We ran HSE on CuNiZrSi2 (space group I-4m2) and found that its bulk modulus is 169 GPa. We ran PBEsol+DMFT on NiSiO3 (space group R-3) (lattice fixed to that of NiGeO3) and found that its maximum dynamically screened moment of a d shell in the paramagnetic state is 1.906 Bohr magnetons and its maximum instantaneous local moment of a d shell is 1.930 Bohr magnetons. When ilmenite-type ZnGeO3 (space group R-3) (+1.5% biaxial strain in the (11-20) plane) is calculated with GGA-PBEsol, the lowest optical-branch frequency at the BZ center (negative for an imaginary mode) is 115.4 1/cm, the mean high-frequency relative permittivity is 4.506 and the mean long-wavelength refractive index is 2.123. We ran HSE on In2Tl3Cl2Br3 (space group Cm) and found that its lowest optical-branch frequency at the BZ center (negative for an imaginary mode) is 23.86 1/cm. When Ta3HfCN3 (space group Pm-3m) is calculated with BEEF-vdW, the computed band-gap energy is 0.0 eV. We ran GGA-PBEsol on ZnPb2Se2Te (space group P-3m1) (lattice fixed to that of Pb2CdSe2Te) (remark: without LO-TO splitting) and found that its top zone-centre optical mode is 137 1/cm. We ran rVV10 on Ag3Ni2 (space group R-3m) and found that its computed band-gap energy is 0.0 eV. When LaNi2Ge (space group R-3m) is calculated with GGA-PBEsol (remark: without LO-TO splitting), the top zone-centre optical mode is 263 1/cm.